Calculated properties

[DFT (r2SCAN)] CoNiCu4 (No. 166): total magnetic moment per atom = 0.35 μB per atom
[DFT (LDA)] WNbV2O8 (No. 65) (remark: doubtful): total magnetic moment per atom = 0.13 μB per atom
[SCAN] IrVO3 (No. 161) (remark: not the ground state): total magnetic moment per atom = 0.00 μB per atom
[DFT (PBEsol)] HfCrN2 (No. 123): total magnetic moment per atom = 0.70 μB per atom
[DFT (r2SCAN)] MnFePtNi (No. 47): total magnetic moment per atom = 2.07 μB per atom
[DFT (LDA)] TaVS5 (Pmm2), at 6 GPa: total magnetic moment per atom = 0.00 μB per atom
[DFT (PBEsol)] CsCl-type cobalt monosilicide: total magnetic moment per atom = 0.24 μB per atom
[DFT (PBE)] vanadium dioxide (VO2), two-dimensional structure: total magnetic moment per atom = 0.23 μB per atom
[PBE+D3(BJ)] NiBr2 (R-3m), +2.4% biaxial strain in the (0001) plane, other dimensions held: total magnetic moment per atom = 0.67 μB per atom
[PBE+U] K2CdCrF7 (Imma): total magnetic moment per atom = 0.27 μB per atom
[DFT (PBE)] rock-salt iron(II) oxide, sheared by +3.38% between the [110] and [001] axes: total magnetic moment per atom = 2.00 μB per atom
[DFT (PBEsol)] La3TiAl2O9 (No. 123), (001) in-plane biaxial strain of +1%: total magnetic moment per atom = 0.05 μB per atom
[DFT (PBEsol)] Mg2CuZnO4 (P4mm): total magnetic moment per atom = 0.09 μB per atom
[DFT (r2SCAN)] Sr3BiNiO6 (C2/c): total magnetic moment per atom = 0.09 μB per atom
[DFT (r2SCAN)] La2RuAlO6 (No. 148): total magnetic moment per atom = 0.10 μB per atom
[DFT (r2SCAN)] Mn5CdSe (No. 123): total magnetic moment per atom = 0.00 μB per atom
[hybrid DFT (HSE06)] MgNiO2 (No. 166): total magnetic moment per atom = 0.50 μB per atom
[DFT (PBE)] NbFeCoSi (No. 216), uniaxial strain ε = +1.5% along [110]: total magnetic moment per atom = 0.49 μB per atom
[PBE+D3(BJ)] VWS3Se (P3m1), on the lattice of TaWS3Se: total magnetic moment per atom = 0.14 μB per atom
[DFT (r2SCAN)] BiMn2NiO6 (No. 63): total magnetic moment per atom = 0.50 μB per atom
[DFT (PBEsol)] A-site-ordered perovskite calcium copper ruthenate: total magnetic moment per atom = 0.00 μB per atom
[DFT (PBEsol)] K2NiO2 (No. 139), (001) in-plane biaxial strain of -3.6%: total magnetic moment per atom = 0.40 μB per atom
[DFT (PBEsol)] TiTa3Co8 (No. 115): total magnetic moment per atom = 0.19 μB per atom
[DFT (PBEsol)] PtCo3Si4 (No. 38), (010) in-plane biaxial strain of +0.5%: total magnetic moment per atom = 0.16 μB per atom